When cubic Al₂PdAu (Fm3̄m) is calculated with DFT (LDA), the elastic constant C44 is 67.48 GPa.

When Cd4SSe2Te (P3m1) is calculated with SevenNet-0 (machine-learned potential), the elastic constant C44 is 10.46 GPa, the Poisson's ratio (Hill average) is 0.375, the longitudinal speed of sound in a polycrystal is 3.300 km/s, the transverse speed of sound in a polycrystal is 1.477 km/s and the elastic Debye temperature is 158.7 K.

When tetragonal Li₂NiFeO₄ (I4̄m2) is calculated with MACE-MPA-0 (machine-learned potential), the elastic constant C44 is 97.70 GPa, the Poisson's ratio (Hill average) is 0.235, the longitudinal speed of sound in a polycrystal is 7.032 km/s, the transverse speed of sound in a polycrystal is 4.140 km/s and the elastic Debye temperature is 651.7 K.

We ran optB86b-vdW on cubic W (Im3̄m) and found that its elastic constant C44 is 141.9 GPa, its Poisson's ratio (Hill average) is 0.297, its longitudinal speed of sound in a polycrystal is 5.210 km/s, its transverse speed of sound in a polycrystal is 2.799 km/s and its elastic Debye temperature is 370.6 K. In the lab, W (Im-3m) shows a C44 of 160.83 GPa (cubic, single crystal, 297 K), a Poisson's ratio of 0.27 (polycrystal, 298 K, typical value, isotropic), a longitudinal speed of sound of 5320 m/s (bcc), a transverse speed of sound of 2890 m/s (298 K, annealed) and a Debye temperature of 388 K (bcc, 0 K, calorimetric).

We ran PET-OMAD-S+D3(BJ) (machine-learned potential) on alpha-MgCl₂ and found that its elastic constant C44 is 5.35 GPa and its Poisson's ratio (Hill average) is 0.283.

When CdSn2SSe2 (P3m1) is calculated with r2SCAN+rVV10, the elastic constant C44 is 29.55 GPa, the Poisson's ratio (Hill average) is 0.317, the longitudinal speed of sound in a polycrystal is 3.926 km/s, the transverse speed of sound in a polycrystal is 2.031 km/s and the elastic Debye temperature is 232.8 K.

When trigonal InGa₃Se₄ (P3m1) is calculated with PET-MAD-S 1.6+D3(BJ) (machine-learned potential), the elastic constant C44 is 9.63 GPa and the Poisson's ratio (Hill average) is 0.256.

When Bi8Se9 (R-3m) is calculated with GFN1-xTB (tight binding), the elastic constant C44 is 20.26 GPa and the Poisson's ratio (Hill average) is 0.344.